DFT results

At the r2SCAN level, SnAuPd14 in Amm2 shows a bandgap calculated with spin–orbit coupling (SOC) of 0.00 eV.

At the r2SCAN level, Ir2Rh2Ni3 in C2/m shows a bandgap calculated with spin–orbit coupling (SOC) of 0.00 eV.

According to r2SCAN, GdFe6Sn6 in Cmcm has a bandgap calculated with spin–orbit coupling (SOC) of 0.00 eV.

At the r2SCAN level, MnTaB in P-62m shows a bandgap calculated with spin–orbit coupling (SOC) of 0.00 eV.

According to r2SCAN, Ni2La7Te2 in Imm2 has a bandgap calculated with spin–orbit coupling (SOC) of 0.00 eV.

According to r2SCAN, Ca6RhAu2 in P-62m has a bandgap calculated with spin–orbit coupling (SOC) of 0.00 eV.

According to r²SCAN+rVV10, BiLa4PS2 in P2/m has a bandgap calculated with spin–orbit coupling (SOC) of 0.00 eV.

According to r2SCAN, Zr2Au2Ga3 in Cmcm has a bandgap calculated with spin–orbit coupling (SOC) of 0.00 eV.

At the r2SCAN level, Ti3Ir2Pd in P4/mmm shows a bandgap calculated with spin–orbit coupling (SOC) of 0.00 eV.

At the r²SCAN+rVV10 level, La6SiBi2Te3 in C2/m shows a bandgap calculated with spin–orbit coupling (SOC) of 0.00 eV.

At the r2SCAN level, SnNi6Ti in P4/mmm shows a bandgap calculated with spin–orbit coupling (SOC) of 0.00 eV.

At the r²SCAN+rVV10 level, EuSn2O2(OH)2 in P21 shows a bandgap calculated with spin–orbit coupling (SOC) of 0.00 eV.

At the HSE06 level, Cs4CaGe3Br12 in Im-3m shows a bandgap calculated with spin–orbit coupling (SOC) of 2.01 eV.

At the r2SCAN level, Ti4NiIr in P4/mmm shows a bandgap calculated with spin–orbit coupling (SOC) of 0.00 eV.

According to r2SCAN, ZnAu2Sr in R-3m has a bandgap calculated with spin–orbit coupling (SOC) of 0.00 eV.

According to HSE06, BiIn4Te2 in I41/amd has a bandgap calculated with spin–orbit coupling (SOC) of 0.00 eV.

According to r2SCAN, TaWMn4 in F-43m has a bandgap calculated with spin–orbit coupling (SOC) of 0.00 eV.

According to r2SCAN, RuMnTa2 in P4/mmm has a bandgap calculated with spin–orbit coupling (SOC) of 0.00 eV.

At the r2SCAN level, Sn7Co5 in I4mm shows a bandgap calculated with spin–orbit coupling (SOC) of 0.00 eV.

According to r2SCAN, IrLa4Ca in P21/m has a bandgap calculated with spin–orbit coupling (SOC) of 0.00 eV.

At the r2SCAN level, SrAu6In2Al2 in C2/m shows a bandgap calculated with spin–orbit coupling (SOC) of 0.00 eV.

At the HSE06 level, Bi2Pd4Ca3 in C2/m shows a bandgap calculated with spin–orbit coupling (SOC) of 0.00 eV.

According to HSE06, YGaI in P-3m1 has a bandgap calculated with spin–orbit coupling (SOC) of 0.00 eV.

According to r²SCAN+rVV10, SnGaRbTe3 in Cmcm has a bandgap calculated with spin–orbit coupling (SOC) of 0.00 eV.